First-principles data

crystal  space group  case  functional  calculated band gap [eV]  measured
orthorhombic Hg3K3Rb3SeTe2  #44  1 GPa  M08-HX  4.46  -
In2Ga2S3Te  Cm  -  DFT (LDA)  0.60  -
orthorhombic Cu3GeLa4  #25  +2.4% (001) biaxial strain, out-of-plane dimension fixed  DFT-PBEsol  0.00  -
wurtzite-stannite Ag2S4SiZn  -  +2% (001) biaxial strain, out-of-plane dimension fixed  r2SCAN+D4  1.73  unstrained Ag2S4SiZn (monoclinic, Pc): band gap = 3.28 eV (direct)